Simulation summary

formula, symmetry, case, method, remark, γ_surf [J m-2]
KGeF₂Cl, "P2₁/m, no. 11", "(010)-oriented surface, 8.8-Å-thick slab", vdW-DF-C09, doubtful: it includes the strain energy of another functional's geometry, 0.26
Ir₂Rh, "I4₁/amd, no. 141", "(001)-oriented surface, 17.2-Å-thick slab", PBEsol, -, 3.07
TaVSi, "Pnma, no. 62", "(001)-oriented surface, 11.8-Å-thick slab", HSE12s, doubtful: it includes the strain energy of another functional's geometry, 3.24
Hf₂Pt₃, "I4/mmm, no. 139", "(001)-oriented surface, 14.6-Å-thick slab", r2SCAN, -, 2.19
Eu₂O₂S, "P3̄m1, no. 164", "(101̄1)-oriented surface, 11.9-Å-thick slab", r2SCAN, -, 1.40
BaSbAs, P3m1, "(11-20) surface, 14.4 Å film", HSE06, doubtful: it includes the strain energy of another functional's geometry, 0.18
Fe₃Co₃Ni, "I4mm, no. 107", "(110)-oriented surface, 3.5-Å-thick slab", EAM (force field), -, 1.85
HfZrBi, "I4mm, no. 107", "(110)-oriented surface, 5.3-Å-thick slab", r2SCAN+SOC, doubtful: it includes the strain energy of another functional's geometry, 0.97
LiSnAs, R-3m, "(10-11) surface, 7.2 Å film", r2SCAN, doubtful: it includes the strain energy of another functional's geometry, 0.37
TaPd, "P4/nmm, no. 129", "(110)-oriented surface, 9.3-Å-thick slab", EAM (force field), -, 1.70
BaSe₂S, "P4̄2₁m, no. 113", "(100)-oriented surface, 7.1-Å-thick slab", SevenNet-l3i5 (machine-learned potential), -, 0.21
Ti₆Bi₂P, "P6̄2m, no. 189", "(101̄0)-oriented surface, 12.5-Å-thick slab", HSE06, doubtful: it includes the strain energy of another functional's geometry, 1.20
Ba₂PdCuP₂, "P6̄m2, no. 187", "(112̄0)-oriented surface, 8.3-Å-thick slab", r2SCAN, -, 0.82
SrO, "P6₃/mmc, no. 194", "(101̄1)-oriented surface, 11.9-Å-thick slab", PET-OMAD-S (machine-learned potential), -, 1.02
Au2GeBi2, P-1, "(010) surface, 12.0 Å film", MACE-MPA-0 (machine-learned potential), -, 0.38
HfZr₂C₃, "P3̄m1, no. 164", "(101̄0)-oriented surface, 8.5-Å-thick slab", PBEsol, -, 4.03